Computed values

* the reaction Ir(MeCp)(cod)* → Ir(MeCp)* + cod* on Ir(111) precovered with 1.2 (MeCp) per nm², 1.61 nm² cell, cod: 1,5-cyclooctadiene: harmonic transition-state theory on RPBE//rev-vdW-DF2 (remark: a lower path, on which other bonds change too, may exist; DFT didn't follow the whole path; may be too fast, as any rise to the separated fragments isn't counted) log10 of the probability of reaction per impinging gas molecule at 300 °C, provided the layer does not block it -34.1
* dissociation of adsorbed HCOOH into adsorbed COOH and H on I-precovered Mo(110) (5.3 I atoms per nm²), 1.12 nm² cell: harmonic transition-state theory on optB88-vdW//rev-vdW-DF2 (remark: the same calculation in rev-vdW-DF2 missed its lab check on clean surfaces' barriers; the barrier may be too high, as the path starts above the reactants' lowest state; the layer rearranges into a higher form than its reference, and a lower one may exist; any barrier to entering the layer is left out) log10 of the probability of reaction per impinging gas molecule at 300 °C, provided the layer does not block it -0.6
* Rh(CH$_2$CHCH$_2$)$_3$* dissociation into Rh(CH$_2$CHCH$_2$)$_2$* and CH$_2$CHCH$_2$* on Rh(211) with 7.9 preadsorbed NH per nm², 1.78 nm² cell: harmonic transition-state theory on optB88-vdW//rev-vdW-DF2 (remark: the same calculation in rev-vdW-DF2 missed its lab check on clean surfaces' barriers; may be too fast, as any rise to the separated fragments isn't counted) log10 of the probability of reaction per impinging gas molecule at 300 °C, provided the layer does not block it 0.0
* the reaction Ru(Me-amd)2(CO)2* → Ru(Me-amd)2(CO)* + CO* on Ru(0001) precovered with 5.7 CO per nm², 1.59 nm² cell, Me-amd: N,N'-dimethylacetamidinate: harmonic transition-state theory on RPBE//rev-vdW-DF2 (remark: may be too fast, as any rise to the separated fragments isn't counted) log10 of the probability of reaction per impinging gas molecule at 300 °C, provided the layer does not block it -26.9
* the reaction SiF4* → SiF3* + F* on Si-terminated tetragonal WSi2(112) precovered with 14.5 Si per nm², 1.24 nm² cell: harmonic transition-state theory on RPBE//rev-vdW-DF2 (remark: the barrier may be far too high, as the path may not begin at the reactant's lowest pose; the search may have missed a lower arrangement of the layer; DFT didn't follow the whole path) reactive sticking coefficient at 300 °C (log10) -13.1
* reaction MoH2Cp2* → MoH2(Cp)* + (Cp)* on Si-terminated tetragonal MoSi2(112) precovered with 4.8 CH3 per nm², 1.65 nm² cell: harmonic transition-state theory on RPBE//rev-vdW-DF2 (remark: the surface itself rearranges; the layer rearranges into a higher form than its reference, and a lower one may exist; DFT didn't follow the whole path; may be too fast, as any rise to the separated fragments isn't counted) log10 of the probability of reaction per impinging gas molecule at 300 °C, provided the layer does not block it -45.7
* Al(CH$_3$)$_2$Cl* → Al(CH$_3$)$_2$* + Cl* over Al-terminated Al$_3$Ti(110) in the presence of 3.6 CH$_3$CH(CH$_3$)O per nm², 1.4 nm² cell: harmonic transition-state theory on RPBE//rev-vdW-DF2 (remark: the saddle has no imaginary mode on a rigid slab; the layer rearranges into a higher form than its reference, and a lower one may exist; any barrier to entering the layer is left out; may be too fast, as any rise to the separated fragments isn't counted) log10 of the probability of reaction per impinging gas molecule at 300 °C, provided the layer does not block it -19.1
* SiH$_2$Cl$_2$* → SiHCl$_2$* + H* over Si-terminated NbSi$_2$(10$\bar{1}$2) in the presence of 7.8 CH$_3$ per nm², 1.53 nm² cell: harmonic transition-state theory on r2SCAN+rVV10//rev-vdW-DF2 (remark: the same calculation in rev-vdW-DF2 missed its lab check on clean surfaces' barriers; the surface itself rearranges; the layer rearranges into a higher form than its reference, and a lower one may exist; may include a further rebuilding of the surface; the barrier may be far too high, as the top wasn't joined to the reactant; any barrier to entering the layer is left out; no saddle, as the path falls straight to the products) log10 of the probability of reaction per impinging gas molecule at 300 °C, provided the layer does not block it -8.8
* the reaction Al(CH3)2(Cp)* → Al(CH3)(Cp)* + CH3* on Al-terminated NiAl(100): harmonic transition-state theory on RPBE//rev-vdW-DF2 reactive sticking coefficient at 300 °C (log10) -0.9
* the reaction AlH(CH3)2* → AlH(CH3)* + CH3* on Al-terminated θ-CuAl2(001) precovered with 2.2 hfac per nm², 1.83 nm² cell, hfac: hexafluoroacetylacetonate: harmonic transition-state theory on r2SCAN+rVV10//rev-vdW-DF2 (remark: the same calculation in rev-vdW-DF2 missed its lab check on clean surfaces' barriers; counts from the reactant's rearranged layer; the search may have missed a lower arrangement of the layer) log10 of the probability of reaction per impinging gas molecule at 300 °C, provided the layer does not block it 0.0
* the reaction Co(CH2CHCH2)(CO)3* → Co(CH2CHCH)(CO)3* + H* on Co/Si-terminated CoSi(100) precovered with 2.6 CH2CHCH2 per nm², 1.56 nm² cell: harmonic transition-state theory on optB88-vdW//rev-vdW-DF2 (remark: the same calculation in rev-vdW-DF2 missed its lab check on clean surfaces' barriers; any barrier to entering the layer is left out; may be too fast, as any rise to the separated fragments isn't counted) log10 of the probability of reaction per impinging gas molecule at 300 °C, provided the layer does not block it 0.0
* reaction Al(CH3CH(CH2)CH3)3* → Al(CH3CH(CH2)CH3)2* + CH3CH(CH2)CH3* on Al-terminated RuAl(100) precovered with 6.2 CO per nm², 1.61 nm² cell: harmonic transition-state theory on RPBE//rev-vdW-DF2 (remark: the barrier may be far too high, as the path may not begin at the reactant's lowest pose; the layer rearranges into a higher form than its reference, and a lower one may exist; any barrier to entering the layer is left out; only an estimate, as no saddle converged; may be too fast, as any rise to the separated fragments isn't counted) log10 of the probability of reaction per impinging gas molecule at 300 °C, provided the layer does not block it -32.7